DFT results

Within r2SCAN on HSE06 geometries, Li on Zr's site in monoclinic ZrO2 [P21/c] (charge -2, spin 1/2, about C1 symmetry, nucleus: O with 2 Zr at 1.96 to 1.99 Å and 1 Li at 2.15 Å, 2.82 Å from the atom with the most spin) (remark: this charge is never the stable one; in a test radical the isotropic part was over 25% off the all-electron value) is found to have an isotropic ¹⁷O hyperfine coupling a of -5.21 MHz and an axial ¹⁷O hyperfine coupling b (A∥ = a + 2b) of -5.17 MHz.
A complex of strontium on the hafnium site and titanium on the hafnium site (Sr_Hf–Ti_Hf) in monoclinic HfO₂ [P2₁/c] (charge -1, spin 1/2, about C1 symmetry, nucleus: O with 1 O at 2.12 Å and 3 Hf at 2.13 to 2.20 Å, with the most spin) was studied in r2SCAN on HSE06 geometries (remark: this charge is never the stable one; in a test radical the isotropic part was over 25% off the all-electron value), where its isotropic ¹⁷O hyperfine coupling a equals -101 MHz and its axial ¹⁷O hyperfine coupling b (A∥ = a + 2b) equals -91.1 MHz.
Within r2SCAN on HSE06 geometries, a complex of zinc on the aluminum site and zinc on the aluminum site (Zn_Al–Zn_Al) in sapphire (Al₂O₃) (charge -1, spin 1/2, about C1 symmetry, nucleus: O with 2 Al at 1.86 to 1.96 Å and 2 Zn at 1.96 to 2.08 Å, with the most spin) (remark: HSE06, which gave the structure, may spread the hole too far; in a test radical the isotropic part was over 25% off the all-electron value) is found to have an isotropic ¹⁷O hyperfine coupling a of -49.8 MHz and an axial ¹⁷O hyperfine coupling b (A∥ = a + 2b) of -59.8 MHz.